{"formula": "W7CrN8", "sg": "P3m1", "xc": "DFT-PBEsol", "near-Fermi-level density of states (DOS, window half-width ≈ 0.4 eV) [states/eV per atom]": 0.418}
{"formula": "RuZrC", "sg": "P6̄2m", "xc": "PET-MAD-S 1.6 (machine-learned potential)", "heat of formation [eV per atom]": -0.4}
{"formula": "WMoSSe3", "sg": "P3m1", "xc": "DFT-PBEsol", "calculated bandgap [eV]": 0.7}
{"formula": "Cu₄Ni", "sg": "C2/m", "case": "(100) biaxial strain, ε = -0.5%", "xc": "DFT (LDA)", "near-Fermi-level density of states (DOS, window half-width ≈ 0.2 eV) [states/eV per atom]": 0.427, "E_strained − E_unstrained [meV/atom]": 0.571, "mean biaxial stress (tension positive) [GPa]": -1.572}
{"formula": "AlHf2VO8", "sg": "I-4", "case": "+1.2% biaxial strain in the (001) plane", "xc": "DFT-PBE", "lattice strain Δd/d0 of the (001) planes [%]": -1.000}
{"formula": "SnSi3CGe3", "sg": "Pmm2", "xc": "DFT-PBEsol", "near-Fermi-level density of states (DOS, window half-width ≈ 0.2 eV) [states/eV per atom]": 0.185}
{"formula": "AuNa₂KO₂", "sg": "I4mm", "xc": "DFT-PBEsol", "remark": "without LO-TO splitting", "highest optical phonon frequency at Γ [cm^-1]": 587}
{"formula": "ordered Si₀.₅Ge₀.₅", "sg": "P3m1", "xc": "HSEsol", "calculated bandgap [eV]": 0.9, "measured": "Si0.5Ge0.5 (alloy, amorphous): optical gap = 1.45 eV (film, hydrogenated a-Si,Ge:H, about 50 at.% Ge, glow discharge, Tauc plot)"}
{"formula": "Bi₂V₃Sc₃", "sg": "Amm2", "case": "at a pressure of 2 GPa", "xc": "DFT-PBEsol", "remark": "doubtful", "near-Fermi-level density of states (DOS, window half-width ≈ 0.2 eV) [states/eV per atom]": 1.164}
{"formula": "Mn", "sg": "Im3̄m", "xc": "DFT-PBEsol", "remark": "doubtful", "E − E(P4132) [meV/atom]": 113.5}
{"formula": "B4 MgO", "case": "(112̄0) biaxial strain, ε = +3%", "xc": "DFT-r2SCAN", "electron band mass [m_0]": 0.36}
{"formula": "ZnCoAsBr", "sg": "R3m", "xc": "DFT-PBEsol", "V/N [Å³/atom]": 20}